Simulation summary

Q: What does r2SCAN meta-GGA give for vacancy-assisted Co migration in cubic nickel monoaluminide [Pm-3m] (on Al's site, paired with a vacancy of Al, rich limits set by the pure elements or spontaneous vacancies, ignoring other compounds) (remark: this method missed its lab check; an upper bound; diffusion in real samples may be far faster)?
A: The diffusion activation energy at the equilibrium vacancy concentration under Ni-rich conditions is 3.15 eV and the diffusion activation energy at the equilibrium vacancy concentration under Al-rich conditions is 4.21 eV.

Task: estimate the LAK on r²SCAN geometries result for an O atom (bonded to 2 Ga and 1 Zn at 1.82 to 2.00 Å) in Ga-Zn-O in the amorphous phase (Ga:Zn at. ratio 1:1) (defect-free, quenched sample 2) (remark: such values missed their lab check; a learned potential made the glass).
Answer: nuclear quadrupole coupling constant C_Q of ¹⁷O 4.42 MHz

Q: What does RPBE give for cubic indium(III) phosphide [F-43m] (under a constant hydrostatic pressure of 4 GPa, in tension along [100], other stresses relaxed, stress and strain counted from the hydrostatic state)?
A: The true stress in tension at 15% strain is 10.3 GPa, the true stress in tension at 17.5% strain is 12.2 GPa, the true stress in tension at 20% strain is 14.0 GPa, the true stress in tension at 22.5% strain is 15.6 GPa and the true stress in tension at 25% strain is 17.0 GPa.

Task: estimate the HISS result for O-site N adjacent to an O-site vacancy in monoclinic IGZO [P2/m] (with its cations ordered, on the O site with 2 Ga + 2 Zn neighbours at a mean 1.99 Å and the O site with 2 Ga + 2 Zn neighbours at a mean 2.03 Å, net spin 1 μB at charge 0 and 0 μB at charge -1) (remark: one charge is never the lowest (negative U); such barriers missed their lab check, and real ones can be far lower).
Answer: classical electron trapping barrier from configuration-coordinate potential energy curves, defect charge 0 before capture 0.09 eV, Marcus electron-capture barrier, q = 0 0.09 eV and Marcus activation energy for hole capture by the defect in charge state -1 1.08 eV

Q: What does RPBE//PBE0-D3(BJ) give for the gas-phase reaction OCHNCO → NHCO + CO (remark: the same calculation in ωB97M-V missed its lab check on main-group barriers)?
A: The activation enthalpy at 298 K (one step) is 203.3 kJ/mol.

Q: What does CCSD(T)//ωB97X-D3(BJ) give for the gas-phase dissociative electron attachment e⁻ + SnBrI3 → SnI3⁻ + Br (remark: not checked against measurements)?
A: The thermodynamic energy threshold E_thr at 0 K is -1.04 eV.

Task: estimate the r²SCAN+rVV10 result for an unsupported (101) nanosheet comprising 6 cationic layers of t-HfO2 (P42/nmc) (indexed on a 3.6 × 3.6 × 5.2 Å cell, bare, doped with 1 La for Hf and 1 F for O per 45 Å² cell, dopants in the second cation layer) (remark: this method missed its lab check; the doped film is only metastable; the doped film is only metastable with the dopants in the middle).
Answer: dopant segregation energy (mid-film reference, negative when segregation is favored) -0.543 eV per La

Task: estimate the PBE0-D3(BJ)//ωB97X-D3(BJ) result for dissociative electron attachment to gas-phase GeClBr2 yielding GeClBr⁻ + Br (remark: not checked against measurements).
Answer: thermodynamic energy threshold E_thr at 0 K -0.01 eV

Q: What does harmonic transition-state theory on rev-vdW-DF2 give for CHOH_ads → HCO_ads + H_ads on silicon-terminated TaSi2(10-12) (remark: this method missed its lab check on barriers; the surface itself rearranges)?
A: The log10 k_fwd (s⁻¹) at 200 °C is 9.8, the log10 k_fwd (s⁻¹) at 300 °C is 10.4, the log10 k_fwd (s⁻¹) at 400 °C is 10.8 and the common logarithm of the rate constant of the back reaction in s⁻¹ per site, at 300 °C and unit coverages is 4.1.

Task: estimate the r²SCAN+rVV10 result for the reaction O-TaCl4* + H → O-TaCl3* + HCl (ligand's removal by a hydrogen atom; following O-H* + TaCl5 → O-TaCl4* + HCl; the grafted Ta is bonded to one O and one OH of the surface) on α-cristobalite SiO2(101) with 4.9 single silanols per nm² (1.63 nm² cell) (remark: charges from the smooth valence density).
Answer: q_Bader(reacting Ta) at the TS 2.64 e, q_Bader(reacting Cl) at the TS -0.45 e and q_Bader(reacting H) at the TS 0.05 e

Task: estimate the r2SCAN meta-GGA result for O-site Se in m-zirconium oxide (charge 0, on the O site with 3 Zr at 2.05 to 2.16 Å) (remark: such values missed their lab check).
Answer: initial-state O 1s core-level binding energy shift relative to the pristine crystal for an atom 2.7 Å from the defect center -0.19 eV, initial-state ΔE_B(O 1s), defective minus perfect crystal, for a single atom 2.8 Å from the defect centre (lower signed value of 2 site types there) -0.19 eV, initial-state chemical shift of the oxygen 1s binding energy, referenced to the perfect lattice, for the atom with the higher value of 2 distinct kinds lying 2.8 Å from the centre of the defect -0.04 eV, O 1s BE(defective) − BE(pristine), initial state only, 2-atom mean for the lower-valued of 2 kinds of site at 2.9 Å from the defect centre -0.09 eV, initial-state chemical shift of the oxygen 1s binding energy, referenced to the perfect lattice, for the atom with the higher value of 2 distinct kinds lying 2.9 Å from the centre of the defect 0.04 eV and initial-state ΔE_B(O 1s), defective minus perfect crystal, for a single atom 3.0 Å from the defect centre (lower signed value of 2 site types there) -0.14 eV

Q: What does PBE0-D3(BJ)//ωB97X-D3(BJ) give for the gas-phase dissociation CrBr4 → CrBr3 + Br (remark: not checked against measurements)?
A: The energy required to break the bond at T = 0 K is 1.87 eV.

Task: estimate the transition-state theory on rev-vdW-DF2//r²SCAN+rVV10 result for WOCl4 adsorbed on amorphous Al2O3 surface bearing 7.2 OH groups per nm² (1.11 nm² cell) (remark: not checked against measurements; includes a surface proton's move; one patch of a glass that a learned potential made; the slab has a lower form).
Answer: Arrhenius activation energy of molecular desorption at 250 °C 1.31 eV, base-10 logarithm of the rate constant for desorption of the intact molecule in s⁻¹ at 150 °C 2.4, base-10 logarithm of the rate constant for desorption of the intact molecule in s⁻¹ at 250 °C 5.4, base-10 logarithm of the rate constant for desorption of the intact molecule in s⁻¹ at 350 °C 7.4 and base-10 logarithm of the rate constant for desorption of the intact molecule in s⁻¹ at 450 °C 8.9

Q: What does r2SCAN meta-GGA give for Ti-substituted ZrO2 with the tetragonal P42/nmc structure and an Ti cation fraction of 12.5% (clamped to the polar phase's (001) plane at 0% biaxial strain, in its own lowest orientation, one quasi-random Zr28Ti4O64 cell) (remark: not checked against measurements; the tetragonal cell is distorted, and is tetragonal only on average)?
A: The average ion-clamped dielectric constant ε_∞ is 5.14.

Q: What does r²SCAN+rVV10 give for a w-AlN(0001) capacitor (Rh(110) electrodes, shorted, V = 0) (8 cation planes thick, fcc Rh strained to fit the film, abrupt single-domain model, planes counted from the interface that the polarization points away from) (remark: not checked against measurements)?
A: The average Bader charge of the cations in cation plane 1 is 2.39 e, the average Bader charge of the cations in cation plane 2 is 2.40 e, the average Bader charge of the cations in cation plane 3 is 2.40 e, the average Bader charge of the cations in cation plane 4 is 2.40 e, the average Bader charge of the cations in cation plane 5 is 2.40 e and the average Bader charge of the cations in cation plane 6 is 2.40 e.

Task: estimate the LAK on r²SCAN geometries result for an O atom (neighbours Ga at 1.83 Å (which has 3 O), Zn at 2.03 Å (5 O), In at 2.20 Å (6 O), In at 2.64 Å (6 O); 2.82 Å from the defect) at an O vacancy (charge +1; the missing O was bonded to 2 In, 1 Ga and 1 Zn; nearest metals Ga at 1.9 Å, In at 2.4 Å, In at 2.5 Å, Zn at 2.5 Å and In at 3.6 Å) in amorphous In-Ga-Zn-O (In:Ga:Zn = 3:1:1) (remark: not checked against measurements; a learned potential made the glass; it may ionize in a larger cell; this form is never the stable one in HSE06).
Answer: isotropic component of the ¹⁷O hyperfine tensor -51.2 MHz, principal ¹⁷O hyperfine coupling constant of smallest magnitude -43.3 MHz, ¹⁷O HFC tensor principal value of intermediate magnitude -43.6 MHz and largest-magnitude principal component of the oxygen-17 hyperfine interaction -66.8 MHz

Task: estimate the r2SCAN meta-GGA result for an O atom (bonded to 1 In, 1 Ga and 2 Zn; 3.45 Å from the defect) at interstitial H (charge -1; as a hydroxyl; nearest metals Zn at 2.4 Å, Zn at 2.6 Å, In at 2.7 Å, In at 2.7 Å and Zn at 2.8 Å) in amorphous In-Ga-Zn-O (In:Ga:Zn = 2:1:3) (remark: such values missed their lab check; a learned potential made the glass; it may ionize in a larger cell; metals trap two of the electrons, and in HSE06 such forms are almost never as stable as charge +1; includes a lasting rearrangement of the glass).
Answer: nuclear quadrupole coupling constant C_Q of ¹⁷O 3.51 MHz and quadrupolar asymmetry parameter η_Q 0.65

Task: estimate the HSE06 hybrid DFT result for tetragonal Ge3 La1 Ru1 [I4mm] (r2SCAN structure).
Answer: specific Sharvin conductance, (001) plane 0.485 ×10¹⁵ S/m², specific Sharvin conductance, (100) plane 0.337 ×10¹⁵ S/m², specific Sharvin conductance, (110) plane 0.324 ×10¹⁵ S/m², specific Sharvin conductance, (101) plane 0.373 ×10¹⁵ S/m² and specific Sharvin conductance, (111) plane 0.348 ×10¹⁵ S/m²

Q: What does rev-vdW-DF2 give for Ru(CH3CH)Cp(CO)2 adsorbed on Ru(10-11) (remark: some starts fell apart, so it may be short-lived)?
A: The d_min(Ru_ads-Ru_surf) is 2.60 Å, the shortest adsorbate-to-substrate C–Ru bond distance is 2.03 Å, the shortest adsorbate-to-substrate O–Ru bond distance is 2.37 Å, the maximum C-C bond length within the adsorbate is 1.51 Å, the r_max(Ru–C), adsorbate-internal bonds is 2.52 Å and the r_max(C–O), adsorbate-internal bonds is 1.23 Å.

Task: estimate the HSE06 hybrid DFT result for a substitutional Au impurity adjacent to a substitutional C impurity in diamond cubic silicon [Fd-3m] (charge -1, spin 1, about C3v symmetry).
Answer: total spin population on the Au atoms 0.38 electrons, total spin population on the C atoms 0.02 electrons and total spin population on the Si atoms 1.60 electrons

Q: What does ωB97M-V//ωB97X-D3(BJ) give for the prereaction complex for gas-phase formation of Rh(CH2CHCH2)(SiH3)2(CO) from Rh(CH2CHCH2)(CO) and Si2H6 by oxidative addition (OA) (singlet) (remark: not checked against measurements)?
A: The enthalpy minus the summed enthalpies of the isolated reactants, all at 298 K is -142.4 kJ/mol.

Q: What does r²SCAN+rVV10 give for a C atom (in C2H6N; bonded to 3 H and N; one of 2 alike) of the adsorbed product of the step SiMe3* → SiMe2* + Me* (earlier: SiMe3(NMe2) dissociates at its bond to NMe2) on pristine W(110) (coverage 0.88 per nm²) (remark: the product may have lower forms)?
A: The r(C-H) is 1.10 Å, the r(C-N) is 1.47 Å and the vertical position with respect to the top non-H surface atom prior to adsorption is 2.7 Å.

Q: What does transition-state theory on r²SCAN+rVV10 give for the reaction Mo(NtBu)2(NMe2)2 → Mo(NtBu)(NMe2)2* + NtBu* (Mo(NtBu)2(NMe2)2 = bis(tert-butylimido)bis(dimethylamido)molybdenum) at a full inhibitor layer of bis(dimethylamino)dimethylsilane (bound by SiMe2(NMe2)2 → SiC6H17N2* + ½ H2; 2.0 per nm²), less one molecule per cell, on bare Mo(110) (1.54 nm² cell, gas at 10 Pa) (remark: not checked against measurements; an unconfirmed saddle; the inhibitors move aside, over an unknown barrier; with estimated vibrations)?
A: The Arrhenius activation energy for reaction from the adsorbed state (250 °C) is 0.18 eV, the log10 A (s⁻¹), reaction from the adsorbed state, 250 °C is 13.1, the lg(k/s⁻¹) for the reaction starting from the adsorbed state, 250 °C is 11.4, the decadic logarithm of the reverse reaction rate constant, k in s⁻¹, at 250 °C is 5.9 and the lg(r_f / s⁻¹) per site, reverse reaction excluded, T = 250 °C is 4.1.

Task: estimate the PBE0-D3(BJ)//ωB97X-D3(BJ) result for gas-phase WF5(NCO) fragmenting into WF4(NCO) and atomic fluorine (remark: not checked against measurements).
Answer: energy required to break the bond at T = 0 K 4.77 eV